First-principles data

Compound, Symmetry, Case, Functional, Remark, Result
Ga4Sb3As, I-42m, interstitial F, "the study of a defect (r2SCAN+rVV10, against HSE06's band edges)", -, defect formation energy at mid-gap under the most favorable growth conditions 1.17 eV; interstitial E_f at E_F = E_g/2 (elemental chemical potential) -2.62 eV
Cs8Sm7GaGe8Se32, P1, -, HSEsol, 4f levels left out, calculated band gap in the presence of spin-orbit coupling 2.26 eV
chalcopyrite AgGaTe2, -, -, HSE06+D3, -, net magnetization 0.00 Bohr magnetons per atom
Ni8Pd3As4, Fm-3m, -, PBEsol, -, crystallographic density D_x 9.90 g cm⁻³; energy relative to the most stable decomposition products -24 meV atom⁻¹; density of states at the Fermi energy 0.29 per eV per atom